Computed values

Q: What does PBE give for Co<sub>17</sub>Ac<sub>2</sub> (R-3m)?
A: The magnetization M is 1.35 μB/atom.

Task: estimate the r2SCAN result for Pt<sub>2</sub>Ni<sub>3</sub>Th (Cmmm).
Answer: highest magnetic moment on any atom 0.54 μ_B, μ<sub>0M</sub> 0.16 T, absolute DOS spin polarization at E<sub>F</sub> 44 % and E(lowest non-FM order) − E(FM) 16 meV per magnetic atom

Task: estimate the r2SCAN+rVV10 result for Mn<sub>2</sub>SiTe<sub>4</sub> (Pccm).
Answer: mean atomic volume 31.3 Å³/atom

Task: estimate the r2SCAN+rVV10 result for KC<sub>3</sub>F (P-3m1).
Answer: G 47 GPa and Young's modulus of elasticity 118 GPa